Computed values

With r²SCAN+rVV10, we obtain for Al4GaN5 [Immm] an electron effective mass of 0.55 electron masses.

With r²SCAN, we obtain for neutral antisite sulfur on the manganese sublattice in BaLaMn2S5 [P4/mmm] (cell size N_atoms = 36) (remark: not the ground state) a density of states within about 0.4 eV of the Fermi level of 0.232 states/eV per atom, a spin polarisation near the Fermi level of 72.95 %, a net spin moment of the cell of 27.02 μB and a largest spin moment on one atom of 4.000 μB.

With GGA-PBEsol, we obtain for the (110) facet of Ag2GeHgS2Se2 [Fmm2] (t_film = 5.8 Å) a surface energy of 0.43 J/m².

With GGA-PBEsol, we obtain for Mo2Ta3W [P4/mmm] a lowest optical phonon at the zone centre (negative if imaginary) of 70.53 cm⁻¹.

With r²SCAN, we obtain for the (001) facet of NiPt2Y3 [P21/m] (t_film = 10.5 Å) a surface energy of 1.41 J/m².

Calculations on an atomically thin sheet of IrS4Sn [C2/m] (4-layer) with rVV10 yield a density of states within about 0.2 eV of the Fermi level of 0.703 states/eV per atom.

With PET-MAD-S 1.6 (machine-learned potential), we obtain for HfPd5Al [P4/mmm] a formation energy of -0.77 eV per atom.

With HSE, we obtain for the (100) facet of CaGe2IrMn [I-4m2] (t_film = 8.0 Å) (remark: doubtful: it includes the strain energy of another functional's geometry) a surface energy of 1.22 J/m².